According to transition-state theory on ωB97M-V//r²SCAN+rVV10, the reaction C-H* + RuO4 → C-(RuO4·H)* at a full inhibitor layer of octylphosphonic acid (bound by OctPO3H2 + OH* → PC8H18O3* + H2O; 0.7 per nm²) on methylated amorphous SiO2 (a model of SiOCH), with 2.8 Si-CH3 and 1.4 OH per nm² (1.45 nm² cell, gas at 10 Pa) (remark: not checked against measurements; an unconfirmed saddle; one patch of a glass that a learned potential made; the slab may have a lower form; with estimated vibrations) has a log10 of the site-normalised net rate (s⁻¹) at 150 °C, parallel reactions not considered of -8.2, a log10 of the site-normalised net rate (s⁻¹) at 250 °C, parallel reactions not considered of -6.6 and a log10 of the site-normalised net rate (s⁻¹) at 350 °C, parallel reactions not considered of -5.5.